CHCC/W(110) by rev-vdW-DF2 → smallest bond length between C of the adsorbate and W of the surface 2.04 Å, longest C-C bond length in the adsorbate 1.48 Å, internal C-H bond length of the adsorbate 1.10 Å